cubic Cs2KMoBr6 (cesium potassium molybdenum bromide) (Fm-3m) by LDA -> net magnetic moment μ 0.30 μ_B/atom
Fr2CsCuF6 (Fm-3m) by PBEsol -> net magnetic moment μ 0.20 μ_B/atom
monoclinic intermetallic MnFe5 (P2/m) by MS-PBEl -> net magnetic moment μ 1.92 μ_B/atom
orthorhombic Ir3WO8 (iridium tungsten oxide) (Immm) by PBEsol+SOC -> net magnetic moment μ 0.00 μ_B/atom
tetragonal BaLaV2O5 (barium lanthanum vanadium oxide) (P4/mmm) by PBEsol -> net magnetic moment μ 0.12 μ_B/atom
TaMoS3Te (P3m1) by optB86b-vdW -> net magnetic moment μ 0.00 μ_B/atom
TaMn2Ga (P4/mmm) by HSE06 -> net magnetic moment μ 1.48 μ_B/atom
rhombohedral NaLi2MoF6 (sodium lithium molybdenum fluoride) (R-3), uniaxial [0001] strain of -3% by optB88-vdW -> net magnetic moment μ 0.30 μ_B/atom
tetragonal MnBeZn2O4 (manganese beryllium zinc oxide) (I-42m), constrained to the MgBeZn2O4 lattice by MS0 -> net magnetic moment μ 0.62 μ_B/atom
orthorhombic LaFeO3 (lanthanum iron oxide) (Imma) by PBEsol -> net magnetic moment μ 0.58 μ_B/atom [expt.: LaFeO3 (orthorhombic perovskite, Pnma): saturation moment per atom 0.0088 μB (single crystal, in a saturating field, weak ferromagnetic moment of canted antiferromagnet)]
rhombohedral Ba2ScRuO6 (barium scandium ruthenium oxide) (R-3m), constrained to the Ba2LaRuO6 lattice by MGGAC -> net magnetic moment μ 0.30 μ_B/atom
tetragonal intermetallic Ni2CuIn (P4/mmm), constrained to the Pd2CuIn lattice by OFR2 -> net magnetic moment μ 0.00 μ_B/atom
MnPb2 (I4/mcm), +1.5% shear strain between [110] and [001] by MS1 -> net magnetic moment μ 0.00 μ_B/atom
orthorhombic intermetallic NiPtCuAl (Pmmm), constrained to the AgPtCuAl lattice by r2SCAN -> net magnetic moment μ 0.00 μ_B/atom
Co3PtN (Pm-3m), -2% biaxial strain in the (001) plane by HSE06 -> net magnetic moment μ 1.23 μ_B/atom
tetragonal intermetallic CoIr5 (P4/mmm) by HSE06 -> net magnetic moment μ 0.32 μ_B/atom
monoclinic Gd3Cu2AgO6 (gadolinium copper silver oxide) (C2/m) by r2SCAN -> net magnetic moment μ 1.75 μ_B/atom
tetragonal intermetallic RhNi3 (I4/mmm), constrained to the CoNi3 lattice by PBEsol+SOC -> net magnetic moment μ 0.56 μ_B/atom
trigonal CrHfAs2 (chromium hafnium arsenide) (P-3m1) by SCAN -> net magnetic moment μ 0.00 μ_B/atom
LuNiF6 (R-3), on the lattice of LuRhF6 by PBEsol+U -> net magnetic moment μ 0.38 μ_B/atom
L21 TaCo2Al, uniaxial [110] strain of -0.75% by PBEsol -> net magnetic moment μ 0.49 μ_B/atom [expt.: unstrained TaCo2Al (L2_1, Fm-3m): saturation moment per atom 0.375 μB]
tetragonal K2MnCl4Br2 (I4/mmm) by BLYP -> net magnetic moment μ 0.33 μ_B/atom
cubic NiGaP (nickel gallium phosphide) (F-43m), constrained to the NiAlP lattice by MS2 -> net magnetic moment μ 0.00 μ_B/atom
CrAu5 (P2/m) by SCAN+rVV10 (remark: not the ground state) -> net magnetic moment μ 0.73 μ_B/atom
orthorhombic TbGeBi (Cmcm) by r2SCAN -> net magnetic moment μ 1.98 μ_B/atom
K2CoF2Br2 (C2/m), +2% biaxial strain in the (001) plane, other dimensions held by PBEsol -> net magnetic moment μ 0.43 μ_B/atom
V4GeSn3 (P-43m) by HSE06 (remark: not the ground state) -> net magnetic moment μ 1.60 μ_B/atom
cubic Ra2LaFeO6 (radium lanthanum iron oxide) (Fm-3m) by HSE06 (remark: not the ground state) -> net magnetic moment μ 0.30 μ_B/atom
CrMn2Ga (Fm-3m), +1.2% biaxial strain in the (001) plane by BLYP -> net magnetic moment μ 0.94 μ_B/atom
TiAs (P-6m2), -3% biaxial strain in the (0001) plane by AM05 -> net magnetic moment μ 0.25 μ_B/atom
TiMn3Au8 (Immm) by PBEsol (remark: doubtful: it relaxed to a cell whose proportions differ from the given one's by over 8%) -> net magnetic moment μ 1.02 μ_B/atom
tetragonal intermetallic FePt4Ni4 (I4/mmm) by PBEsol+SOC -> net magnetic moment μ 0.72 μ_B/atom